Calculated properties

r2SCAN run on Rh₃Zn [Imm2], +1.5% (100) biaxial strain, out-of-plane dimension fixed finished: calculated Eg = 0.0 eV
vdW-DF3-opt2 run on SnHgSe₂ [I4̄2d] (remark: doubtful: the gap is so narrow that the bands may be inverted) finished: CBM effective mass = 0.33 m_0
PBEsol run on MgScAu [P6̄2m] finished: V/N = 20 Å3/atom
r2SCAN run on Nb₅W₄Co [P4/mmm] finished: density of states N(E) averaged over approximately EF ± 0.2 eV = 0.682 states/eV per atom